First-principles data

compound, case, theory, remark, result
clean Cu(111), "RuO4 adsorbed on a full inhibitor layer of trichloro(propyl)silane (bound by Si(nPr)Cl3 → SiC3H7Cl2* + Cl*; 2.0 per nm²), supercell area 1.48 nm², p_gas = 10 Pa", transition-state theory on r2SCAN+rVV10, not checked against measurements; it binds more strongly between the inhibitors; with estimated vibrations, "log10(equilibrium coverage) of the molecularly adsorbed species at 250 °C, as a fraction of sites and with reactions neglected -5.6"
a-SiO₂ (4.1 OH/nm²), "Si2Cl6 adsorbed, supercell area 1.45 nm², p_gas = 10 Pa", transition-state theory on ωB97M-V//r2SCAN+rVV10, not checked against measurements; one patch of a glass that a learned potential made; the slab has a lower form, "log10(equilibrium coverage) of the molecularly adsorbed species at 250 °C, as a fraction of sites and with reactions neglected -5.9"
a-HfO₂ (6.7 OH/nm²), "H2 adsorbed on a full inhibitor layer of aniline (bound by aniline + OH* → C6H6N* + H2O; 4.2 per nm²), supercell area 1.19 nm², p_gas = 10 Pa", transition-state theory on optB88-vdW//r2SCAN+rVV10, r2SCAN+rVV10 missed its lab check on layers' densities and losses; one patch of a glass that a learned potential made, "log10(equilibrium coverage) of the molecularly adsorbed species at 250 °C, as a fraction of sites and with reactions neglected -9.6"
"monoclinic ZrO₂(1̄11), hydroxylated (4.5 bridging OH per nm²)", "MoO2Cl2 adsorbed on a full inhibitor layer of acetic acid (bound by AcOH + OH* → C2H3O2* + H2O; 4.5 per nm²), less one molecule per cell,, supercell area 1.33 nm², p_gas = 10 Pa", transition-state theory on optB88-vdW//r2SCAN+rVV10, not checked against measurements; with estimated vibrations, "log10(equilibrium coverage) of the molecularly adsorbed species at 400 °C, as a fraction of sites and with reactions neglected -0.6"
a-Al₂O₃ (7.2 OH/nm²), "H2 adsorbed on a full inhibitor layer of (dimethylamino)trimethylsilane (bound by SiMe3(NMe2) + H* → SiC3H9* + C2H7N; 2.7 per nm²), supercell area 1.11 nm², p_gas = 10 Pa", transition-state theory on r2SCAN+rVV10, this method missed its lab check on layers' densities and losses; one patch of a glass that a learned potential made; the slab has a lower form, "log10(equilibrium coverage) of the molecularly adsorbed species at 250 °C, as a fraction of sites and with reactions neglected -7.2"
clean W(110), "Mo(C6H6)2 adsorbed on a full inhibitor layer of acetic acid (bound by AcOH → C2H3O2* + ½ H2; 7.4 per nm²), supercell area 1.48 nm², p_gas = 10 Pa", transition-state theory on r2SCAN+rVV10, not checked against measurements; a structure isn't fully relaxed; with estimated vibrations, "log10(equilibrium coverage) of the molecularly adsorbed species at 250 °C, as a fraction of sites and with reactions neglected -9.0"
clean TiN(100) surface, "MoO2Cl2 adsorbed on a full inhibitor layer of hexanethiol (bound by HexSH → C6H13S* + ½ H2; 5.6 per nm²), less one molecule per cell,, supercell area 1.78 nm², p_gas = 10 Pa", transition-state theory on r2SCAN+rVV10, not checked against measurements; with estimated vibrations, "log10(equilibrium coverage) of the molecularly adsorbed species at 400 °C, as a fraction of sites and with reactions neglected 0.0"
a-Si₃N₄ with an areal density of 4.3 per nm² for NH₂ and 4.3 per nm² for NH, "bis(2,4-dimethylpentadienyl)ruthenium adsorbed on a full inhibitor layer of acetylacetone (enol) (bound by Hacac + NH2* → C5H7O2* + NH3; 3.4 per nm²), supercell area 1.16 nm², p_gas = 10 Pa", transition-state theory on HSE06-D3(BJ)//r2SCAN+rVV10, not checked against measurements; one patch of a glass that a learned potential made; the slab has a lower form; with estimated vibrations, "log10(equilibrium coverage) of the molecularly adsorbed species at 250 °C, as a fraction of sites and with reactions neglected -9.0"
clean Mo(110), "diethylzinc adsorbed on a full inhibitor layer of aniline (bound by aniline → C6H6N* + ½ H2; 2.6 per nm²), supercell area 1.54 nm², p_gas = 10 Pa", transition-state theory on r2SCAN+rVV10, not checked against measurements; with estimated vibrations, "log10(equilibrium coverage) of the molecularly adsorbed species at 250 °C, as a fraction of sites and with reactions neglected -7.5"
clean Ru(0001), "RuO4 adsorbed on a full inhibitor layer of isopropanol (bound by iPrOH → C3H7O* + ½ H2; 3.8 per nm²), less one molecule per cell,, supercell area 1.57 nm², p_gas = 10 Pa", transition-state theory on r2SCAN+rVV10, not checked against measurements; with estimated vibrations, "log10(equilibrium coverage) of the molecularly adsorbed species at 250 °C, as a fraction of sites and with reactions neglected 0.0"